DFT results

| Compound | Space group | System | Functional | Remark | Result |
|---|---|---|---|---|---|
| Ga₈TeSe₄S₃ | P3m1 | Sn_{Ga} center (site 1 of 8), 1-in-24 replacement | HSE06+D3(BJ) | doubtful | calculated width of the largest electronic gap close to EF 0.390 eV; calculated energy gap between occupied and unoccupied states 0.390 eV; net magnetic moment of the simulation cell (spin only) 1 μ_B; largest on-site spin moment 0.189 μ_B |
| Ba₆PtS₅ | C2/m | Cl_{S} center (site 3 of 3), 1-in-15 replacement | GGA-PBEsol | - | net magnetic moment of the simulation cell (spin only) 0.943 μ_B; largest on-site spin moment 0.022 μ_B |